## AlGa3S4Te2 [Cm]
HSE06 results
remark: doubtful
electron effective mass: 0.41 electron masses

## Sr₂BN₂Cl [R3̄m]
PET-OMat-S (machine-learned potential) results
lowest optical phonon at the zone centre (negative if imaginary): 49.54 cm⁻¹
mean lattice thermal conductivity at 300 K: 4.082 W/(m K)
lattice thermal conductivity across the c axis at 300 K: 5.035 W/(m K)
lattice thermal conductivity along the c axis at 300 K: 2.176 W/(m K)
mean lattice thermal conductivity at 300 K with a single isotope of each element: 4.139 W/(m K)

## YScSeS [Pm]
MACE-MPA-0 (machine-learned potential) results
bulk modulus: 82 GPa

## HfO2 [Pca21], -2% biaxial strain in the (100) plane
SCAN+rVV10 results
energy relative to the unstrained cell: 13.56 meV/atom
mean in-plane stress, positive in tension: -9.370 GPa

## TiZrTe₄Br₄ [C2]
rVV10 results
formation energy: -1.0 eV per atom

## matlockite-type BaFBr [P4/nmm]
PBEsol results
lowest optical phonon at the zone centre (negative if imaginary): 73.54 cm⁻¹
mean lattice thermal conductivity at 300 K: 2.295 W/(m K)
lattice thermal conductivity across the c axis at 300 K: 2.538 W/(m K)
lattice thermal conductivity along the c axis at 300 K: 1.809 W/(m K)
mean lattice thermal conductivity at 300 K with a single isotope of each element: 2.309 W/(m K)

## VPt3 [Pm-3m], +2% uniaxial strain along [111]
LAK results
density of states within about 0.2 eV of the Fermi level: 0.821 states/eV per atom
spin polarisation near the Fermi level: 41.92 %
largest spin moment on one atom: 1.751 μB
energy relative to the unstrained cell: 5.293 meV/atom
uniaxial stress, positive in tension: 5.687 GPa
expt.: unstrained VPt3 (phase not stated): ordered moment = 1 μB (for V, 1.7 K, atomically ordered)

## GaAg₂BSe₃S [P1]
LDA results
electron effective mass: 0.13 electron masses

## AlBN₂ [P3m1]
HSEsol results
computed band gap: 5.5 eV

## Ba₅SSe₄ [Immm]
r²SCAN results
transverse speed of sound in a polycrystal: 2.215 km/s
elastic Debye temperature: 221.9 K

## In₃BN₄ [P4̄3m]
sX-LDA results
computed band gap: 0.3 eV

## CdZnLa₂ [Pmm2]
PET-MAD-S 1.6 (machine-learned potential) results
formation energy: -0.3 eV per atom

## TiIr7 [Fm-3m], -2% biaxial strain in the (001) plane
r²SCAN results
computed band gap: 0.0 eV

## YInTe₂ [R3m]
vdW-DF2 results
remark: without LO-TO splitting
highest zone-center phonon: 157 cm⁻¹

## CuRuRhTa [F4̄3m]
r²SCAN results
density: 13.12 g/cm³
mean distance to the nearest neighbour: 2.641 Å
lattice constant a: 6.100 Å
mean distance from the Ru site to its 8 nearest neighbours: 2.641 Å

## Al₃Ga₂P₄As [Imm2]
PBEsol results
lowest optical phonon at the zone centre (negative if imaginary): 74.45 cm⁻¹

## Zn₃Pt₂Rh [P4/mmm]
r²SCAN results
phonon-limited resistivity at 300 K: 5 μΩ cm

## Sn₃Si₇ [I4̄m2], under 1.5 GPa pressure
PBEsol results
remark: without LO-TO splitting
highest zone-center phonon: 473 cm⁻¹

## ZrSc2Pt3Pd3In3 [Imm2], +2% biaxial strain in the (100) plane
r²SCAN results
volume: 18 Å³ per atom

## Ga₃GdO₆ [R3]
r²SCAN results
largest spin moment on one atom: 6.898 μB

## NbMnSc₂O₇ [Cm]
PET-OMat-S (machine-learned potential) results
bulk modulus: 107 GPa

## Zn₂Ba₃P₄ [C2/m]
PET-MAD-S 1.6 (machine-learned potential) results
bulk modulus: 48 GPa

## Mg₂GeO₄ [I4̄2d]
rigid-ion Morse (force field) results
elastic constant C44: 60.28 GPa
highest zone-centre vibration of the computed cell: 872.8 cm⁻¹
Poisson's ratio (Hill average): 0.362

## Ta₂BaK₂O₇ [I4/mmm]
r²SCAN results
density: 6.479 g/cm³
mean distance to the nearest neighbour: 2.156 Å
lattice constant a: 4.011 Å
lattice constant c: 21.96 Å
mean distance from the Ba site to its 12 nearest neighbours: 2.840 Å